First-principles data

r²SCAN run on tetragonal Ni₅HfSc₄ (101) surface (space group P4/mmm, No. 123), 9.2-Å-thick slab finished: calculated band gap Eg = 0.00 eV
mBEEF run on tetragonal Mo₄CP (space group I422, No. 97) finished: calculated band gap Eg = 0.00 eV
AM05 run on cubic AlY₃N₄ (space group Pm-3m, No. 221) finished: calculated band gap Eg = 0.00 eV
r2SCAN+D3(BJ) run on Sn2TeS6 (space group P-31m) finished: calculated band gap Eg = 0.98 eV
HSEsol run on trigonal RhIr₂ (0001) surface (space group P-3m1, No. 164), 6.6-Å-thick slab finished: calculated band gap Eg = 0.00 eV
GGA-PBEsol run on AuGeP2 (space group I-42d), (110) surface, 3.9 Å film finished: calculated band gap Eg = 0.00 eV
optB88-vdW run on tetragonal NbTiSc₂Ge₂ (space group P-4m2, No. 115) finished: calculated band gap Eg = 0.00 eV
HSE run on monoclinic Sr₄SiGeO₈ (space group Pc, No. 7) finished: calculated band gap Eg = 5.79 eV
r²SCAN run on rhombohedral Cd₃Mg₂Se₃Te₂ (11-20) surface (space group R3m, No. 160), 8.8-Å-thick slab finished: calculated band gap Eg = 2.07 eV
HSE12s run on ZrNbN (space group P4/nmm), (101) surface, 9.1 Å film finished: calculated band gap Eg = 0.00 eV
r2SCAN+SOC run on Ba3Cu4Sb4 (space group C2/m) finished: calculated band gap Eg = 0.00 eV
HSE06+D3 run on trigonal TeP₂O₆F₂ (space group P-3, No. 147), sheet, 2-layer stack finished: calculated band gap Eg = 5.27 eV
mBJ run on triclinic GaAlMgS₂Se₂ (space group P1, No. 1) finished: calculated band gap Eg = 3.54 eV
HSE12s run on tetragonal Al₄Cu₂CoPt (space group I4/mmm, No. 139) finished: calculated band gap Eg = 0.00 eV
HSE run on La4In2O (space group I4/mmm), (100) surface, 12.2 Å film finished: calculated band gap Eg = 0.00 eV
TASK run on triclinic Os₂W₅CrS₈ (space group P1, No. 1) finished: calculated band gap Eg = 0.00 eV